DFT results

Calculations on double perovskite La$_2$MnTiO$_6$ with r2SCAN+U yield a maximum magnetic moment on an individual atom of 4.18 Bohr magnetons, a saturation magnetisation μ_0M_s of 0.00 T and a min(E$_{non}$-FM) − E$_{FM}$ of -3 meV per magnetic atom. With r2SCAN+U, we obtain for KAgNi$_2$F$_6$ in P4/mmm, no. 123 a maximum magnetic moment on an individual atom of 1.72 Bohr magnetons, a saturation magnetisation μ_0M_s of 0.00 T and a min(E$_{non}$-FM) − E$_{FM}$ of -77 meV per magnetic atom.